Computed values

BiAlO3 (P4mm), substitutional Cd on the Al site (Cd_Al), 1/8 substitution by SevenNet-l3i5 (machine-learned potential) → substitution energy 6.33 eV